Task: estimate the transition-state theory on r2SCAN+rVV10 result for the reaction [C4H6O2]H* + RuO4 → [C4H6O2]ORuO2(OH)* at a full inhibitor layer of butanoic acid (bound by nPrCOOH → C4H7O2* + ½ H2; 5.6 per nm²) on clean TiN (100) facet (1.78 nm² cell, gas at 10 Pa) (remark: not checked against measurements; an unconfirmed saddle; each molecule is taken to wait as the bound ion; the adsorbed precursor is ionized, so this holds only at about one per cell; the product can fall back, so it assumes a further step that takes 1 s; with estimated vibrations).
Answer: log10 of the net rate per site in s⁻¹, ignoring competing reactions (150 °C) -5.1, log10 of the net rate per site in s⁻¹, ignoring competing reactions (250 °C) -2.4 and log10 of the net rate per site in s⁻¹, ignoring competing reactions (350 °C) -2.9

Task: estimate the transition-state theory on rev-vdW-DF2//r2SCAN+rVV10 result for the reaction F* + Hf(MeCp)2Me(OMe) → OMe* + Hf(MeCp)2MeF (Hf(MeCp)2Me(OMe) = methoxo(methyl)bis(methylcyclopentadienyl)hafnium) on amorphous HfO₂ surface with 6.7 F atoms per nm² (1.19 nm² cell, gas at 10 Pa) (remark: this method missed its lab check on sticking probabilities; one patch of a glass that a learned potential made; the saddle may be that of another motion; the slab has a lower form).
Answer: log10 of the net rate per site in s⁻¹, ignoring competing reactions (150 °C) 2.9, log10 of the net rate per site in s⁻¹, ignoring competing reactions (250 °C) 2.3, log10 of the net rate per site in s⁻¹, ignoring competing reactions (350 °C) 1.2 and log10 of the net rate per site in s⁻¹, ignoring competing reactions (450 °C) 0.5

Task: estimate the transition-state theory on r2SCAN+rVV10 result for the reaction Hf(NMe2)4 → C8H23HfN4* + H* (by C-H scission; Hf(NMe2)4 = tetrakis(dimethylamido)hafnium) at a full inhibitor layer of butylsilane (bound by SiH3(nBu) → SiC4H10* + H2; 6.3 per nm²) on bare Ru(0001) (1.57 nm² cell, gas at 10 Pa) (remark: not checked against measurements; a surface atom is drawn up, over an unknown barrier; from a constrained structure, not a true saddle; the final products' energy is unknown; the inhibitors move aside, over an unknown barrier; the reference layer relaxed to a lower form; with estimated vibrations).
Answer: log10 of the net rate per site in s⁻¹, ignoring competing reactions (150 °C) -84.4, log10 of the net rate per site in s⁻¹, ignoring competing reactions (250 °C) -69.6 and log10 of the net rate per site in s⁻¹, ignoring competing reactions (350 °C) -59.4

Task: estimate the transition-state theory on ωB97M-V//r2SCAN+rVV10 result for the reaction Ru(PhEt)(Et-chd) → Ru(PhEt)* + Et-chd (with further changes of bonds; Ru(PhEt)(Et-chd) = (1-ethyl-1,4-cyclohexadiene)(ethylbenzene)ruthenium) on Si-H-terminated α-cristobalite SiO₂(101) (4.9 groups/nm²) (1.63 nm² cell, gas at 10 Pa) (remark: r2SCAN+rVV10 missed its lab check on sticking probabilities; a lower path may exist; an upper limit; from a constrained structure, not a true saddle; other bonds change too; with estimated vibrations).
Answer: log10 of the net rate per site in s⁻¹, ignoring competing reactions (150 °C) -9.5, log10 of the net rate per site in s⁻¹, ignoring competing reactions (250 °C) -7.8, log10 of the net rate per site in s⁻¹, ignoring competing reactions (350 °C) -6.6 and log10 of the net rate per site in s⁻¹, ignoring competing reactions (450 °C) -5.7

Task: estimate the transition-state theory on optB88-vdW//r2SCAN+rVV10 result for the reaction AlH3(NMe3) → AlH3* + NMe3* (AlH3(NMe3) = trihydrido(trimethylamine)aluminium) at a full inhibitor layer of butanethiol (bound by BuSH → C4H9S* + ½ H2; 6.1 per nm²), less one molecule per cell, on bare Cu(111) (1.48 nm² cell, gas at 10 Pa) (remark: not checked against measurements; a by-product's leaving isn't counted; a higher saddle may lie on the way; from a constrained structure, not a true saddle; other bonds change too; the product can fall back, so it assumes a further step that takes 1 s; the top may be a constrained point on the way into the layer; with estimated vibrations).
Answer: log10 of the net rate per site in s⁻¹, ignoring competing reactions (150 °C) -5.7, log10 of the net rate per site in s⁻¹, ignoring competing reactions (250 °C) -7.1 and log10 of the net rate per site in s⁻¹, ignoring competing reactions (350 °C) -8.0

Task: estimate the transition-state theory on optB88-vdW//r2SCAN+rVV10 result for the reaction C3H7O* → C3H6 + OH* at a full inhibitor layer of isopropanol (bound by iPrOH → C3H7O* + ½ H2; 4.0 per nm²) on bare W(110) slab (1.48 nm² cell) (remark: r2SCAN+rVV10 missed its lab check on layers' densities and losses; the loss may only thin the layer; with estimated vibrations).
Answer: log10 of the net rate per site in s⁻¹, ignoring competing reactions (150 °C) 1.9, log10 of the net rate per site in s⁻¹, ignoring competing reactions (250 °C) 4.1, log10 of the net rate per site in s⁻¹, ignoring competing reactions (350 °C) 5.6 and log10 of the net rate per site in s⁻¹, ignoring competing reactions (450 °C) 6.7

Q: What does transition-state theory on r2SCAN+rVV10 give for the reaction Ru(EtCp)2 → C14H17Ru* + H* (by C-H scission; Ru(EtCp)2 = bis(ethylcyclopentadienyl)ruthenium) at a full inhibitor layer of butylphosphonic acid (bound by BuPO3H2 → PC4H10O3* + ½ H2; 5.4 per nm²), less one molecule per cell, on bare Co(0001) slab (1.47 nm² cell, gas at 10 Pa) (remark: not checked against measurements; assumes that the H is carried off; with estimated vibrations)?
A: The log10 of the net rate per site in s⁻¹, ignoring competing reactions (150 °C) is -19.2, the log10 of the net rate per site in s⁻¹, ignoring competing reactions (250 °C) is -15.8 and the log10 of the net rate per site in s⁻¹, ignoring competing reactions (350 °C) is -13.4.

Task: estimate the transition-state theory on optB88-vdW//r2SCAN+rVV10 result for the reaction [C4H9S]* + HfCl4 → Cl* + [C4H9S]HfCl3 at a full inhibitor layer of butanethiol (bound by BuSH → C4H9S* + H*; 3.6 per nm²), less one molecule per cell, on bare CoSi₂(111) slab with a Si-Co-Si top trilayer (1.10 nm² cell, gas at 10 Pa) (remark: not checked against measurements; with estimated vibrations).
Answer: log10 of the net rate per site in s⁻¹, ignoring competing reactions (150 °C) -7.0, log10 of the net rate per site in s⁻¹, ignoring competing reactions (250 °C) -4.5 and log10 of the net rate per site in s⁻¹, ignoring competing reactions (350 °C) -2.8